Within PBEsol+U, tetragonal KLaZrTiO₆ (I4̄, tetragonal) (remark: doubtful: it includes the strain energy of another functional's geometry) is found to have an energy of mixing ΔE_mix (reference states: KLaZr₂O₆ and KLaTi₂O₆, both in space group I4̄2m) of 5.284 meV atom⁻¹.